Simulation summary

We ran r2SCAN+rVV10 on Sc substituting for Cd (Sc_Cd) in ordered Mg0.75Cd0.25Te [P-43m, no. 215] (ordered alloy) and found that its distance from the Sc atom to its nearest neighbour, Te (charge 0) is 2.86 Å and its displacement of the Sc atom from the lattice site (charge 0) is 0.01 Å.